Computed values

Calculations on ordered In$_{0.75}$Ga$_{0.25}$P (#215) with DFT (PBE) (remark: without LO-TO splitting) yield a highest Γ-point phonon frequency of 318 cm-1.
Calculations on Cu3 Ni3 Sn2 (#160) (under 1.5 GPa) with DFT (PBEsol) yield a near-Fermi-level density of states (DOS, window half-width ≈ 0.2 eV) of 0.447 states/eV per atom.
Calculations on NbWS3Se (P3m1) with GFN1-xTB (tight binding) yield a lowest ω$_{opt}$(Γ) (< 0 if imaginary) of 12.71 cm-1.
With r2SCAN meta-GGA, we obtain for cubic perovskite CsSnI$_3$ (uniaxial strain ∥ [001]: -1%) a strain energy E$_s$ of 0.684 meV atom⁻¹ and a stress along the uniaxial loading direction (positive for tension) of -0.430 GPa.
With DFT (PBE), we obtain for Hf1 Nb1 Si4 Ti2 (#25) (under 3 GPa) a near-Fermi-level density of states (DOS, window half-width ≈ 0.2 eV) of 0.570 states/eV per atom.
With MACE-MPA-0 (machine-learned potential), we obtain for FeIrNi (Imm2) (remark: not the ground state; without LO-TO splitting) a highest Γ-point phonon frequency of 202 cm-1.
Calculations on C2 Hf1 W3 (#194) (-1% (0001) biaxial strain) with DFT-LDA yield a near-Fermi-level density of states (DOS, window half-width ≈ 0.4 eV) of 0.701 states/eV per atom.
With DFT (PBEsol), we obtain for Al1 N5 Sc3 Y1 (#8) a minimum distance from N to its nearest neighbors of 2.049 Å.